Relaxed structures from a DFT study of the aqueous cleavage of the Si-Si bond of SiH2-Si on an edge of a ten-atom cage cut from silicon and capped with H, as on a (100) face (a cluster model of silicon) by NH2O⁻; 3 further explicit waters

They can include metastable forms and fragments. Learned potentials proposed many of the starting structures.

The reactants' complex (24 H, 1 N, 4 O and 10 Si atoms, charge -1, singlet), relaxed in B3LYP-D4 in a continuum of water:
39
pbc="F F F"
Si 3.85 -0.22 0.197
Si 1.883 -0.159 1.482
Si 0.654 -2.064 0.896
Si -0.02 -1.92 -1.341
Si 1.951 -1.982 -2.621
Si 3.308 -0.14 -2.088
Si 2.144 1.85 -2.542
Si 0.172 1.917 -1.264
Si 0.845 1.876 0.975
Si -1.1 0.071 -1.927
O -1.678 0.218 0.942
N -2.643 1.267 0.984
O -1.441 -0.122 3.524
O -3.218 -1.844 0.666
O -4.289 0.782 3.08
H 4.616 -1.468 0.477
H 4.733 0.932 0.538
H 2.256 -0.209 2.927
H -0.469 -2.331 1.826
H 1.583 -3.23 1.001
H -0.857 -3.101 -1.707
H 2.707 -3.239 -2.356
H 1.631 -1.955 -4.077
H 4.56 -0.188 -2.9
H 3.019 3.014 -2.222
H 1.831 1.916 -3.998
H -0.544 3.191 -1.572
H -0.194 2.31 1.94
H 1.934 2.901 1.089
H -2.546 0.145 -1.607
H -1.049 0.086 -3.427
H -2.136 2.151 1.121
H -3.059 1.345 0.048
H -2.354 0.115 3.763
H -1.454 -0.023 2.513
H -3.578 -1.775 -0.229
H -2.585 -1.045 0.755
H -4.735 -0.053 2.878
H -3.727 0.983 2.255

The products' complex (24 H, 1 N, 4 O and 10 Si atoms, charge -1, singlet), relaxed in B3LYP-D4 in a continuum of water:
39
pbc="F F F"
Si 1.803 -3.238 -0.675
Si 0.691 -3.144 1.39
Si -1.178 -1.71 1.241
Si -1.449 -0.744 -0.88
Si 0.556 0.353 -1.411
Si 2.437 -1.071 -1.315
Si 3.914 -0.219 0.296
Si 2.796 -0.111 2.356
Si 2.166 -2.28 2.996
Si -3.433 0.567 -0.996
O -2.491 2.173 -0.764
N -1.985 2.467 0.527
O -0.677 4.831 -0.092
O -1.32 3.627 -2.658
O -4.493 -0.858 -1.193
H 0.909 -3.833 -1.707
H 3.007 -4.109 -0.567
H 0.261 -4.517 1.788
H -2.4 -2.479 1.618
H -1.021 -0.634 2.261
H -1.53 -1.912 -1.811
H 0.788 1.481 -0.466
H 0.482 0.952 -2.776
H 3.115 -1.124 -2.644
H 5.112 -1.093 0.444
H 4.387 1.135 -0.112
H 3.651 0.525 3.397
H 1.507 -2.257 4.332
H 3.39 -3.122 3.107
H -3.773 1.152 -2.333
H -4.126 0.867 0.3
H -2.77 2.389 1.187
H 1.571 0.721 2.199
H -1.326 1.726 0.796
H -1.14 4.022 0.268
H -0.605 3.098 -3.041
H -1.747 3.031 -1.978
H -4.362 -1.328 -2.03
H -0.718 4.668 -1.055

An intermediate (24 H, 1 N, 4 O and 10 Si atoms, charge -1, singlet), relaxed in B3LYP-D4 in a continuum of water:
39
pbc="F F F"
Si 3.452 -1.752 -2.516
Si 1.493 -2.88 -1.888
Si 1.558 -3.319 0.414
Si 1.564 -1.27 1.564
Si 3.664 -0.352 1.052
Si 3.696 0.194 -1.228
Si 1.848 1.578 -1.626
Si -0.174 0.524 -1.065
Si -0.337 -1.47 -2.293
Si -0.476 0.147 1.244
O -2.114 1.089 1.277
N -2.072 2.504 1.137
O -4.544 3.402 1.972
O -3.997 0.858 3.258
O -4.079 0.172 -0.361
H 4.633 -2.641 -2.316
H 3.407 -1.405 -3.966
H 1.36 -4.128 -2.698
H 2.727 -4.203 0.705
H 0.342 -4.119 0.756
H 1.681 -1.669 3.013
H 4.821 -1.248 1.357
H 3.904 0.908 1.819
H 4.954 0.898 -1.623
H 1.992 2.839 -0.84
H 1.808 1.972 -3.065
H -1.249 1.419 -1.605
H -0.414 -1.151 -3.749
H -1.602 -2.177 -1.939
H 0.098 1.169 2.18
H -1.309 -1.015 1.691
H -1.307 2.845 1.735
H -1.788 2.712 0.172
H -5.162 3.268 1.238
H -3.648 3.131 1.608
H -4.424 1.703 3.014
H -3.264 0.81 2.597
H -3.694 0.156 -1.249
H -3.347 0.501 0.222

An intermediate (24 H, 1 N, 4 O and 10 Si atoms, charge -1, singlet), relaxed in B3LYP-D4 in a continuum of water:
39
pbc="F F F"
Si 4.286 1.14 -0.848
Si 3.409 -0.328 0.759
Si 1.98 0.909 2.147
Si 0.263 2.042 1.008
Si 1.069 3.178 -0.885
Si 2.553 1.937 -2.212
Si 1.313 0.139 -3.061
Si 0.257 -0.824 -1.19
Si 2.096 -1.973 -0.274
Si -1.544 0.627 0.568
O -2.683 1.453 1.617
N -3.974 0.823 1.653
O -2.676 -3.107 -0.518
O -4.66 -1.271 -0.059
O -1.386 -3.541 1.889
H 5.297 0.431 -1.685
H 4.996 2.274 -0.186
H 4.529 -0.877 1.584
H 1.365 0.006 3.164
H 2.773 1.921 2.908
H -0.164 3.13 1.951
H 1.74 4.426 -0.41
H -0.09 3.616 -1.718
H 3.125 2.832 -3.265
H 0.322 0.723 -4.02
H 2.211 -0.717 -3.902
H -0.497 -1.97 -1.858
H 2.97 -2.781 -1.184
H 1.68 -2.919 0.809
H -1.55 -0.721 1.186
H -2.269 0.708 -0.725
H -4.11 0.526 2.626
H -4.649 1.579 1.501
H -3.379 -2.426 -0.365
H -1.85 -3.376 1.032
H -4.395 -0.528 0.559
H -5.409 -1.706 0.375
H -0.948 -2.7 2.082
H -1.998 -2.654 -1.05

An intermediate (24 H, 1 N, 4 O and 10 Si atoms, charge -1, singlet), relaxed in B3LYP-D4 in a continuum of water:
39
pbc="F F F"
Si 1.611 -0.462 3.68
Si -0.724 -0.656 3.632
Si -1.357 -1.618 1.585
Si -0.116 -0.993 -0.317
Si 1.811 0.342 -0.047
Si 2.247 1.158 2.11
Si 0.991 3.122 2.378
Si -1.26 2.677 1.844
Si -1.724 1.462 3.809
Si -1.322 -0.064 -2.109
O -0.363 -0.67 -3.446
N -0.429 -2.059 -3.762
O 1.609 -2.469 -5.604
O 2.306 -0.15 -4.04
O -2.717 1.001 -0.608
H 2.266 -1.771 3.393
H 2.053 -0.047 5.043
H -1.159 -1.596 4.712
H -2.8 -1.331 1.332
H -1.243 -3.103 1.686
H 0.422 -2.286 -0.853
H 1.712 1.493 -0.991
H 2.969 -0.477 -0.511
H 3.721 1.395 2.215
H 1.293 3.664 3.744
H 1.614 4.111 1.439
H -1.845 4.015 2.277
H -1.305 2.03 5.133
H -3.19 1.187 3.97
H -2.635 -0.66 -2.456
H -1.079 1.358 -2.425
H -1.404 -2.27 -4.009
H -0.224 -2.589 -2.906
H 1.288 -2.232 -6.487
H -3.296 0.402 -0.106
H 1.377 -0.188 -3.723
H 2.329 -0.895 -4.673
H -2.24 1.542 0.094
H 0.814 -2.373 -5.004

A reactant or product on its own (19 H, 1 N, 1 O and 10 Si atoms, singlet), relaxed in B3LYP-D4 in a continuum of water:
31
pbc="F F F"
N 1.624 -1.821 3.743
O 2.941 -1.639 3.169
Si 3.057 -0.08 2.543
Si 1.413 0.262 0.9
Si 1.047 -1.791 -0.178
Si -0.732 -1.722 -1.708
Si -0.306 -0.294 -3.522
Si -0.1 1.958 -2.886
Si -1.913 2.634 -1.554
Si -2.33 1.175 0.238
Si -0.576 1.122 1.798
Si -2.666 -0.993 -0.595
H 1.25 -2.652 3.273
H 1.801 -2.1 4.712
H 2.956 0.909 3.649
H 4.43 -0.047 1.976
H 1.94 1.238 -0.093
H 0.727 -2.809 0.862
H 2.299 -2.223 -0.86
H -0.955 -3.099 -2.24
H 0.924 -0.733 -4.24
H -1.448 -0.403 -4.474
H 1.17 2.152 -2.14
H -0.045 2.809 -4.108
H -1.681 4.015 -1.045
H -3.129 2.668 -2.414
H -3.569 1.636 0.934
H -1.001 0.262 2.936
H -0.323 2.489 2.334
H -2.983 -1.921 0.527
H -3.822 -1.002 -1.535
